DFT results

DFT-PBEsol run on MoAlN₂ (P3m1), (112̄0) facet, thickness t = 9.0 Å finished: electron work function = 3.77 eV
LAK run on HfTeSe₄ (P2/m), ultrathin sheet, 1L finished: valence band maximum below the vacuum level = 5.67 eV
DFT (LDA) run on SbSI (C2/m) finished: theoretical widest DOS gap near the Fermi level EF = 1.226 eV, theoretical energy of the lowest unoccupied state relative to the highest occupied state = 1.226 eV [experimental value: SbSI (phase not stated): optical gap 1.92 eV (optical absorption)]
MACE-MPA-0 (machine-learned potential) run on W₂RuNi (I4/mmm) (remark: without LO-TO splitting) finished: ω_max(Γ) = 209 1/cm